First-principles data

K5Pb3CuI12 (space group Pm, no. 6) | HSEsol | mass per unit volume 3.96 g/cm^3 | formation energy ΔE_cp relative to the most competing phases 23 meV/atom
L21 ScAu2Al | revTPSS | mass per unit volume 11.17 g/cm^3 | density of states at the Fermi level 0.46 per eV per atom
SrAg2Si2 (space group I4/mmm, no. 139) | r2SCAN+rVV10 | mass per unit volume 5.99 g/cm^3 | formation energy ΔE_cp relative to the most competing phases 6 meV/atom | cohesive energy 3.90 eV/atom | density of states at the Fermi level 0.27 per eV per atom [measured: density = 5.94 g/cm³ (ThCr2Si2 type, X-ray density, X-ray diffraction)]
Y2Sn3N6 (space group C2/m, no. 12) | r²SCAN | mass per unit volume 6.72 g/cm^3 | cohesive energy 4.77 eV/atom